| compound | symmetry | theory | g(E$_F$) [per eV per atom] |
|---|---|---|---|
| PdAl$_2$ | I4/mmm, #139 | DFT (r2SCAN) | 0.21 |